Computed values

SrPbAl2O6 (Fm-3m) was studied in r2SCAN, where its E_f equals -2.42 eV atom⁻¹. Within r2SCAN, the (100) face of K2CuNbS4 (Fddd, no. 70) (t_film = 6.9 Å) is found to have a computed band-gap energy of 0.00 eV. Within r2SCAN, Nb substituting for W in Y2WO6 (P42/mnm) (1 in 4) (remark: doubtful: the moment doesn't fit the electron count, so bands are partly filled on this k-mesh) is found to have a computed largest E_g near the Fermi energy of 3.068 eV and a computed E_gap (HOMO-LUMO) of 0.000 eV. The (10-10) surface of La3Pd2NiSn3 (P-62m) (13.1 Å film) was studied in r2SCAN+rVV10, where its surface energy per unit area equals 1.31 J m-2. Within SevenNet-l3i5 (machine-learned potential), the (11-20) face of Pt3Ni (R-3m, no. 166) (t_film = 6.8 Å) is found to have a surface energy per unit area of 1.61 J m-2. Within SevenNet-l3i5 (machine-learned potential), YRu4As6P6 (R-3, no. 148) is found to have a volume of 16.9 Å3/atom. Within MACE-MPA-0 (machine-learned potential), K2Sc2TeSeS2 (Cm) is found to have a volume of 26.5 Å3/atom. Ti2Pt2S3Se5 (Pm, no. 6) was studied in mBEEF (remark: doubtful: it includes the strain energy of another functional's geometry), where its E_f equals -0.79 eV atom⁻¹.